NH2 adsorbed on Ru(0001) precovered with 5.9 N per nm² (1.02 nm² cell) was studied in rev-vdW-DF2, where its shortest N–Ru bond length between adsorbate and surface equals 2.09 Å and its N–H bond length in the adsorbate equals 1.02 Å.